{"compound": "tantalum monohydride (TaH)", "space_group": "Cccm", "method": "r2SCAN meta-GGA", "wavenumber of the softest optical phonon [cm^-1]": 117, "maximum zone-center phonon frequency without the nonanalytic correction [cm^-1]": 1518, "H Einstein frequency (other atoms held fixed) [cm^-1]": 1353}